Simulation summary

With HSE06, we obtain for orthorhombic Ta$_{6}$AgAu$_{3}$ [Amm2, orthorhombic] a formation energy of -0.10 eV per atom.

With PBEsol, we obtain for rhombohedral CdHg$_{2}$Zn$_{2}$S$_{5}$ [R3m, rhombohedral] a formation energy of -0.51 eV per atom.